Calculated properties

[r2SCAN] Li₂SnSe₃ (space group Cc): magnetic moment = 0.00 μB per atom
[isotropic Eliashberg theory in r2SCAN] LaPt₃Si (space group P4mm): superconducting temperature by isotropic Eliashberg theory in r2SCAN = 1.6 K; vs experiment: superconducting temperature = 0.6 K
[a calculation of effective masses (r2SCAN on HSE06+D3's structure, without spin-orbit coupling)] Ga₂Te₅ (space group C2/m): distance from the electrons' edge to the other spin's = 0.00 eV, electrons' distance to the next band at their edge = 0.33 eV, holes' least distance to the next band, among the states near their edge = 0.24 eV, hole mass in the lightest direction = 0.17 mₑ, hole mass in the heaviest direction = 2.10 mₑ, distance from the holes' edge to the other spin's = 0.00 eV
[HSE06] GaAlBr₄ (space group Pnna): calculated least direct gap = 5.04 eV, density = 3.11 g/cm³, energy above competing phases = -20 meV/atom
[r2SCAN] CaIn₂P₂ (space group P6₃/mmc): lattice thermal conductivity in its best direction at 300 K by the Boltzmann equation in r2SCAN = 6.33 W/(m K)
[r2SCAN] Nb3SiC (space group Cmcm): phonon-limited resistivity at 300 K along the best direction = 24.74 μΩ cm
[r2SCAN] PdZnIn (space group Cmcm): resistivity at 300 K of a square wire 8 nm wide in r2SCAN = 20.9 μΩ cm
[r2SCAN] C15 LuAl₂: product of λ and the phonons' mean square energy in r2SCAN = 216 meV², logarithmic mean energy of the phonons that couple = 20.0 meV
[r2SCAN, intrinsic part, bands filled at 300 K] 1T-WS₂: spin Hall conductivity in r2SCAN with the spin along its own flow = 239 ħ/e S/cm, spin Hall conductivity in r2SCAN = -205 ħ/e S/cm
[r2SCAN, Reuss's bound at 300 K] MgNi3P2 (space group C2/m): Reuss bulk modulus at 300 K by r2SCAN = 149.4 GPa
[r2SCAN+rVV10] Sn₄S₅ (space group I4/m), (211)-oriented surface: surface energy = 0.30 J/m²
[r2SCAN+U] InMoO₃ (space group P1̄): highest zone-centre line's slope with pressure = 7.20 cm⁻¹ per GPa, highest zone-centre line's Grüneisen parameter = 1.30, highest Raman-active line's slope with pressure = 7.20 cm⁻¹ per GPa, bulk modulus under hydrostatic pressure = 124 GPa, highest vibration at Γ, without the longitudinal shift = 688 cm⁻¹